When ScVTa2O8 [P2, #3] is calculated with HSEsol, the calculated energy band gap is 2.69 eV.
We ran DFT-HSE06 on LaY4 [R-3m, #166] and found that its calculated energy band gap is 0.00 eV.
We ran N12 on YAgAl [P-62m, #189] and found that its calculated energy band gap is 0.00 eV.
We ran DFT (LDA) on V2CrCo9 [P4/mmm] and found that its calculated energy band gap is 0.00 eV.
When CuHfN2 [I41/amd, #141] is calculated with DFT-HSE06, the calculated energy band gap is 0.00 eV.
We ran DFT-HSE06 on Mg2Cd2S3Te [R3m, #160] and found that its calculated energy band gap is 1.40 eV.
When CaAuGa3 [I4mm, #107] is calculated with vdW-DF3-opt2, the calculated energy band gap is 0.00 eV.
We ran DFT-HSE06 on CaCd2S3 [C2/m] and found that its calculated energy band gap is 2.62 eV.